Calculated properties

DFT-HSE06 gives a neutral interstitial O atom (O_i) in CsRu2As2 [I4/mmm, tetragonal] (25-site supercell, all Δμ = 0 relative to the elemental phases) (remark: doubtful: it includes the strain energy of another functional's geometry) a formation enthalpy of -2.11 eV. mBEEF gives SrMg5Pd2 [Immm, orthorhombic] an electronic density of states near the Fermi level (within about 0.2 eV) of 0.493 states/eV per atom.